DFT results

Compound; Case; Functional; Remark; Indium-115 quadrupolar coupling C_Q [MHz]; Asymmetry parameter η of the electric field gradient tensor
InGaZnO4 in the amorphous state; "In atom (bonded to 5 O; to 6 O without the defect; 2.19 Å from the defect) at an O vacancy (charge 0; the missing O was bonded to 2 In and 1 Zn; nearest metals Zn at 1.7 Å, In at 1.8 Å, In at 2.2 Å, Zn at 2.7 Å and Zn at 3.1 Å)"; DFT (r2SCAN); "such values missed their lab check, which had only other elements; a learned potential made the glass"; -217; 0.51